DFT results

Calculations on the gas-phase dissociative ionization e⁻ + AlMe2Ph → AlMePh + CH3⁺ + 2 e⁻ with ωB97M-V//ωB97X-D3(BJ) (remark: not checked against measurements) yield a thermochemical threshold at 0 K of 13.43 eV.
Calculations on the gas-phase dissociative electron attachment e⁻ + AlMe(O2CH) → AlMe + O2CH⁻ with CCSD(T)//ωB97X-D3(BJ) (remark: not checked against measurements) yield a thermochemical threshold at 0 K of 0.72 eV.
Calculations on the gas-phase dissociative ionization e⁻ + SnH2(CF3) → SnH2⁺ (as loosely held pieces) + CF3 + 2 e⁻ with B2GP-PLYP-D3(BJ)//ωB97X-D3(BJ) (remark: not checked against measurements) yield a thermochemical threshold at 0 K of 9.22 eV.
With PBE0-D3(BJ)//ωB97X-D3(BJ), we obtain for the gas-phase ion-pair formation e⁻ + ReOCl3 → ReOCl2⁺ + Cl⁻ + e⁻ (remark: not checked against measurements; a ground state's spin is unsure) a thermochemical threshold at 0 K of 8.65 eV.
Calculations on the F⁻ + SnF⁺ ion-pair channel of gas-phase SnF₂ under electron impact with CCSD(T)//ωB97X-D3(BJ) (remark: not checked against measurements) yield a thermochemical threshold at 0 K of 9.16 eV.
With B2GP-PLYP-D3(BJ)//ωB97X-D3(BJ), we obtain for CH₃CHCl⁻ formation by electron attachment to gas-phase C₂H₅Cl with loss of a neutral hydrogen atom (parent molecule: chloroethane) (remark: not checked against measurements) a thermochemical threshold at 0 K of 3.61 eV.
With r²SCAN-D4//ωB97X-D3(BJ), we obtain for the gas-phase dissociative ionization e⁻ + InMe2(StBu) → InMe2 + StBu⁺ (rearranged) + 2 e⁻ (remark: not checked against measurements) a thermochemical threshold at 0 K of 9.31 eV.
Calculations on gas-phase negative ion formation via e⁻ + ReBr₂ → ReBr + Br⁻ with ωB97M-V//ωB97X-D3(BJ) (remark: not checked against measurements; a ground state's spin is unsure) yield a thermochemical threshold at 0 K of 0.80 eV.
With PBE0-D3(BJ)//ωB97X-D3(BJ), we obtain for the gas-phase dissociative ionization e⁻ + GeH3(NMe2) → GeH3⁺ + NMe2 + 2 e⁻ (remark: not checked against measurements) a thermochemical threshold at 0 K of 10.88 eV.
With r²SCAN-D4//ωB97X-D3(BJ), we obtain for the gas-phase dissociative ionization e⁻ + HMe-amd → CH3NHCNCH3⁺ + CH3 + 2 e⁻ (parent molecule: N,N'-dimethylacetamidine) a thermochemical threshold at 0 K of 9.30 eV.
With PBE0-D3(BJ)//ωB97X-D3(BJ), we obtain for the gas-phase dissociative electron attachment e⁻ + TMDSO → (CH3)2SiHOSiH(CH2)CH3⁻ + H (parent molecule: 1,1,3,3-tetramethyldisiloxane) (remark: not checked against measurements) a thermochemical threshold at 0 K of 2.94 eV.
With PBE0-D3(BJ)//ωB97X-D3(BJ), we obtain for electron-impact ion-pair formation from gas-phase MoBr₂(CO)₃ producing MoBr₂(CO)₂⁻ and CO⁺ (remark: not checked against measurements; a ground state's spin is unsure) a thermochemical threshold at 0 K of 12.17 eV.
With ωB97M-V//ωB97X-D3(BJ), we obtain for the gas-phase dissociative electron attachment e⁻ + tfac → CH3C(O)CHCCF3⁻ + O (parent molecule: the neutral radical of the trifluoroacetylacetonato ligand) (remark: not checked against measurements) a thermochemical threshold at 0 K of 2.80 eV.
Calculations on the gas-phase dissociative electron attachment e⁻ + Sn(tBu)(NMe2) → Sn(tBu) + NMe2⁻ with B2GP-PLYP-D3(BJ)//ωB97X-D3(BJ) (remark: not checked against measurements) yield a thermochemical threshold at 0 K of 2.26 eV.
Calculations on Br⁺ fragment ion production via e⁻ + SF₄Br → SF₄ + Br⁺ + 2e⁻ in the gas phase with CCSD(T)//ωB97X-D3(BJ) (remark: not checked against measurements; a species has a lower, rearranged form; the neutral has a lower form) yield a thermochemical threshold at 0 K of 10.81 eV.
Calculations on the gas-phase dissociative ionization e⁻ + PCl2(SMe) → PCl(SMe) + Cl⁺ + 2 e⁻ with B2GP-PLYP-D3(BJ)//ωB97X-D3(BJ) (remark: not checked against measurements) yield a thermochemical threshold at 0 K of 16.12 eV.